## antipolar orthorhombic (Pbca) Hf0.5Zr0.5O2 with Ge on 6.25% of the cation sites and uncompensated vacancies on 1.56% of the O sites, stress-free, one quasi-random Hf15Zr15Ge2O63 cell
r²SCAN+rVV10 results
effective coordination number of oxygen: 3.3
average length of bonds to O: 2.123 angstrom

## ZrO2, tetragonal, S.G. P42/nmc, cation sites 6.25% La and 6.25% Nb, lattice-matched to the polar phase's (001) plane under -2% biaxial strain, own minimum-energy orientation, cation disorder from a single Zr28La2Nb2O64 SQS
r²SCAN+rVV10 results
effective coordination number of oxygen: 3.2
average length of bonds to O: 2.140 angstrom